DFT results

formula	system	method	remark	result
hydroxylated (0001) surface of α-quartz SiO₂ with 9.7 geminal Si-OH groups per nm²	etch step (*O)2SiCl2 + HCl(g) → (*O)SiCl3 + *OH (HCl breaking the Si-O back bond), in-plane cell area of 1.44 nm²	r²SCAN+rVV10	this method missed its lab check on barriers	activation barrier (from the adsorbed state) 1.67 eV; transition-state energy (relative to the separated reactants) 1.37 eV; reverse barrier 0.51 eV; overall barrier (largest rise from any state to a later one) 1.67 eV
β-Si3N4(0001) with 6.0 NH2 and 6.0 NH per nm²	reaction N-H* + TiBr4 → N-TiBr3* + HBr (first ligand exchange), 1.50 nm² cell	RPBE//r²SCAN+rVV10	r2SCAN+rVV10 missed its lab check on barriers; a lower path may exist	activation barrier (largest rise from a minimum to a saddle) 0.79 eV; transition-state energy (relative to the separated reactants) 1.28 eV; reverse barrier (from an intermediate) 0.19 eV; overall barrier (largest rise from any state to a later one, desorption included) 1.28 eV
bare (110)-oriented GaP substrate	etch step *PH2 + *PH → *P + PH3(g) (PH3 forming from PH2 and a neighbouring PH; once the site has reacted with 3 HBr), in-plane cell area of 1.25 nm²	HSE06-D3(BJ)//r²SCAN+rVV10	not checked against measurements; the initial surface may have a lower form	activation barrier 2.15 eV
otherwise adsorbate-free AlN(101̄0) surface	reaction GeH4(g) + NH2* → NH(GeH3)* + H2(g) (exchange with a surface group; the molecule's Ge atom gives one of its own H atoms to the leaving group, and takes the surface's) at a surface Al atom, neighbouring N site occupied by H, cell area 1.23 nm²	RPBE//r²SCAN+rVV10	not checked against measurements; a lower path may exist; the reference surface relaxed to a lower form; the surface rearranged as it relaxed	activation barrier (from an intermediate) 3.08 eV; transition-state energy (relative to the separated reactants) 2.61 eV; reverse barrier (from the adsorbed products) 2.13 eV
HfF4(100)	ligand transfer F* + BF2Cl → Cl* + BF3, which hands Cl to a top Hf atom (originally bonded to 6 F), 1.52 nm² cell	rev-vdW-DF2//r²SCAN+rVV10	r2SCAN+rVV10 missed its lab check on barriers	activation barrier (from the adsorbed state) 0.01 eV; transition-state energy (relative to the separated reactants) -0.44 eV; reverse barrier (from the adsorbed products) -0.02 eV
OH-terminated anatase TiO₂(001) with 4.7 terminal OH groups per nm²	reaction O-TiBr3* + H2O → O-TiBr2(OH)* + HBr (co-reactant's ligand exchange; following O-H* + TiBr4 → O-TiBr3* + HBr; the grafted Ti is bonded to one O and one OH of the surface), surface supercell of 1.28 nm²	HSE06-D3(BJ)//r²SCAN+rVV10	r2SCAN+rVV10 missed its lab check on barriers; the barrier may be largely the molecule's release from another site; the saddle covers only part of the step; the saddle may be that of another motion	activation barrier (from the adsorbed state) 0.57 eV; transition-state energy (relative to the separated reactants) -0.19 eV; reverse barrier (from an intermediate) 0.24 eV; overall barrier (largest rise from any state to a later one, desorption included) 0.97 eV
one-OH-one-H-per-dimer Si(100)-(2×1) with all OH on the same side of the row	etch step (*Si)2(*SiH)Si(OH) + HBr(g) → (*Si)2(*SiH)SiBr + H2O(g) (HBr replacing OH), cell area 1.18 nm²	r²SCAN+rVV10	this method missed its lab check on barriers; a higher saddle may lie on the way; the saddle covers only a later part of the step; the surface is metastable, as it has a lower form	activation barrier (from the adsorbed state) 0.49 eV
Ge(100)(2×1) with two H atoms per dimer (one on each Ge)	etch step (*Ge)2GeF2 + HF(g) + NH3(g) → (*Ge)GeF3 + *GeH + NH3(g) (HF breaking the Ge-Ge back bond, with NH3 as the proton's relay; once the site has reacted with 1 HF), in-plane cell area of 1.28 nm²	r²SCAN+rVV10	this method missed its lab check on barriers	activation barrier (from the adsorbed state) 1.46 eV; transition-state energy (relative to the separated reactants) 0.21 eV; reverse barrier (from the adsorbed products) 0.66 eV